Computed values

formula, symmetry, case, method, mean electron effective mass [m_e]
ordered Hf₀.₇₅Ti₀.₂₅O₂, "P2/m, no. 10", at p = 3 GPa, WC, 1.52